[r2SCAN] LuHfNbO6 in P-31c (remark: doubtful: two programs disagree under PBEsol): reciprocal of the direction-averaged inverse hole effective mass = 1.252 m_e
[r2SCAN] GaAl2B2P5 in Imm2: ΔE_f = -0.38 eV/atom
[TM] InAuCu2Sn8 in I4/mmm: DOS within ~0.4 eV of E_F = 0.446 states/eV per atom
[r2SCAN] MgPtCuIn in F-43m: DOS within ~0.2 eV of E_F = 0.279 states/eV per atom, mean Fermi velocity ⟨v_F⟩ = 11.87 10⁵ m/s